{"compound": "the aqueous cleavage of the Si-O bond of Si(OH)3-OZr(OH)3 (a cluster model of a silicate of Zr) by acid hydrolysis with H3O⁺", "system": "3 further explicit waters, etchant at 1 mol/L, associative path", "method": "r2SCAN-D4/SMD//B3LYP-D4", "remark": "this method missed its lab check; includes the metal's uptake of water; the metal may hold too few waters; forms with a further bridge, which can be much lower, were left out", "relative Gibbs energy of the pre-reactive complex (25 °C, separated reactants as zero) [kJ/mol]": -52.5, "first transition-state free energy referenced to the reactants at infinite separation (silicon–oxygen bond formation, 25 °C) [kJ/mol]": 21.0, "ΔG(INT1, adduct) at 25 °C relative to separated reactants [kJ/mol]": 10.9, "ΔG of the second intermediate vs. separated reactants (adduct, 25 °C) [kJ/mol]": -0.1, "ΔG(separated reactants → Si-O cleavage TS3) at 25 °C [kJ/mol]": 16.0, "free energy of the product complex with respect to the isolated reactants at 25 °C [kJ/mol]": -33.4}